DFT results

| formula | symmetry | functional | E_f [eV per atom] | lab value |
|---|---|---|---|---|
| C₁₃H₁₄Cl₂N₂Zn | P2₁/m | r2SCAN+rVV10 | -0.20 | - |
| Ca4MgAg5 | P4/mmm | DFT-r2SCAN | -0.25 | - |
| Y₆GaBi₂ | P6̄2m | r2SCAN+rVV10 | -0.74 | - |
| La₂PdSn₄ | Amm2 | DFT-r2SCAN | -0.80 | - |
| Na₂NiPdH₆ | Fm3̄m | DFT-r2SCAN | -0.26 | - |
| C₁₆H₁₅N₃O | P1̄ | r2SCAN+rVV10 | -0.09 | - |
| Hf3Cu4 | I4/mmm | DFT-r2SCAN | -0.15 | - |
| NaBi5Nb4O18 | Cm | DFT-r2SCAN | -2.21 | - |
| BaInBrCl2 | P21/m | r2SCAN+rVV10 | -2.00 | - |
| C₁₈H₁₂F₄I₂N₂ | P1̄ | r2SCAN+rVV10 | -0.18 | - |
| K₃HgMn₂Cl₉ | P3̄m1 | r2SCAN+U+rVV10 | -1.69 | - |
| AgBiCoF₆ | P3̄1c | r2SCAN+U | -2.13 | - |
| La₂Ir₂Ag | Immm | DFT-r2SCAN | -0.60 | - |
| LiPtF₆ | P3̄1c | DFT-r2SCAN | -1.88 | - |
| Ca2RhPtN | P4/mmm | DFT-r2SCAN | -0.76 | - |
| SrCuSn | P6̄m2 | DFT-r2SCAN | -0.45 | - |
| CoPtSbO₆ | P4₂nm | r2SCAN+U | -1.22 | - |
| Sc₆Zn₂In | Immm | DFT-r2SCAN | -0.30 | - |
| MnRh₄In₃ | P4/mmm | DFT-r2SCAN | -0.54 | - |
| PtCuAu6 | P4/mmm | DFT-r2SCAN | 0.00 | - |
| Ba₂IrZnN | P4/mmm | r2SCAN+rVV10 | -0.50 | - |
| NaCoPuCl6 | P-31c | r2SCAN+U | -1.88 | - |
| HfBr₂Cl₆ | C2/c | r2SCAN+rVV10 | -1.22 | - |
| Ca2SiO4 | P21/m | DFT-r2SCAN | -3.29 | Ca2SiO4 (β (larnite), P21/c): formation enthalpy = -2255 kJ/mol (298.15 K) |